First-principles data

crystal	symmetry	method	ΔE_f [eV/atom]	expt.
scheelite-type lanthanum orthoarsenate	-	rMS-RPBEl	-2.24	LaAsO4 (P21/c): formation enthalpy -1556.9 kJ/mol (298 K)
NbNiB	P-62m	DFT-PBEsol	-0.58	-
AgCu2Ga	P-6m2	DFT-PBEsol	0.01	-
Rb2LiZrOF5	I4mm	AM05	-3.19	-